At the r²SCAN+rVV10 level, LiGaTe2 (space group P3m1) shows a calculated bandgap of 0.00 eV. In experiments on LiGaTe2 (chalcopyrite, I-42d), the band gap is 2.41 eV (single crystal, 298 K).
According to WC, double perovskite GeLa2MgO6 (at 10 GPa) has a calculated bandgap of 4.35 eV.
According to SOGGA, VWSe2Te2 (space group P-6m2) has a calculated bandgap of 0.00 eV.
At the PBEsol level, D03 triiron aluminide (+2% biaxial strain in the (001) plane) shows a calculated bandgap of 0.00 eV. When unstrained Fe3Al (Fm-3m) is measured, the band gap is 0 eV (metallic, no gap).
According to HSEsol+SOC, rutile-type iridium oxide (-3% uniaxial strain along [001]) has a calculated bandgap of 0.00 eV. When unstrained IrO2 (rutile, P42/mnm) is measured, the band gap is 0 eV (metallic, no gap).
At the HSE06 level, Al2PSb (space group Pmc21) (at 4 GPa) shows a calculated bandgap of 1.44 eV.
At the PBEsol level, MgSe5Te2Zn6 (space group R3m) shows a calculated bandgap of 0.21 eV.
According to N12, Ba2Tl2O5 (space group Ima2) (+2.4% biaxial strain in the (001) plane) has a calculated bandgap of 0.00 eV.
According to MS1, L12 NbRh3 has a calculated bandgap of 0.00 eV.
At the r²SCAN+SOC level, strontium scandate (space group Ama2) (+1% biaxial strain in the (010) plane) shows a calculated bandgap of 4.03 eV.
At the LDA level, CCuIrY2 (space group P4/mmm) (on the lattice of Y2IrAuC) shows a calculated bandgap of 0.00 eV.
According to HSE06, BaCdSe4Sn2 (space group C2/m) (on the lattice of PbCdSn2Se4) has a calculated bandgap of 1.33 eV.